Q: What does r2SCAN give for H_i in amorphous InGaZnO4 (charge +1, as a hydroxyl whose O is bonded to In at 2.21 Å, In at 2.22 Å, Ga at 2.23 Å, with the next O 2.56 Å from H) (remark: a learned potential made the glass; this method's wavenumbers just missed their lab check)?
A: The harmonic O-H stretch wavenumber is 3775 cm-1, the O-H bond length is 0.965 Å and the Bader charge of H is 0.58 e.